formula	symmetry	case	method	remark	p-projected spin magnetization within the atom's PAW sphere [electrons]
monoclinic HfO2	P21/c	Sn on Hf's site next to interstitial H, charge 0, spin 1/2, about C1 symmetry, nucleus: O with 2 Hf at 2.02 to 2.10 Å and 1 Sn at 2.05 Å, 2.05 Å from the atom with the most spin	HSE06	this charge is never the stable one	0.052
alpha-quartz SiO$_{2}$	P3$_{2}$21	zirconium at the silicon position, charge -1, spin 1/2, about C2 symmetry, nucleus: O with 2 Si at 1.61 to 1.62 Å, 3.52 Å from the atom with the most spin, mean of 2 alike	HSE06	a lower, rearranged state exists	0.002
alpha-Al$_{2}$O$_{3}$	-	pair made of germanium at the aluminum position and an oxygen vacancy defect, charge -2, spin 1/2, about C1 symmetry, nucleus: O with 4 Al at 1.86 to 1.96 Å, 3.0 Å from the atom with the most spin	HSE06	-	0.010
β-Si3N4	P63/m	Pt on Si's site, charge -3, spin 1/2, about C1 symmetry, nucleus: N with 3 Si at 1.70 to 1.82 Å, 3.02 Å from the atom with the most spin	HSE06	-	0.006